Calculated properties

the reactant complex of the gas-phase ligand exchange MoHCp(CO)3 + Al(CH3)3 → Mo(CH3)Cp(CO)3 + AlH(CH3)2, singlet; ωB97X-D3(BJ); interatomic distance R(Mo-H) for the bond cleaved during the reaction 1.71 Å; Mayer bond order of the reaction's scissile Mo–H bond 0.66; interatomic distance R(Al-C) for the bond cleaved during the reaction 1.97 Å; Mayer bond order of the reaction's scissile Al–C bond 1.06; d(Mo–C) for the bond formed by the reaction 4.10 Å; Mo–C Mayer BO (bond made in the reaction) 0.00
the gas-phase abstraction MoH2(EtCp)2 + OH → MoH(EtCp)2 + H2O; ωB97X-D3(BJ); length of the reacting Mo–H bond in the first reactant 1.67 Å; Mayer bond order (MBO) of the reactive Mo–H bond in the first reactant 0.84; Hirshfeld atomic charge on molybdenum in reactant 1 0.35 e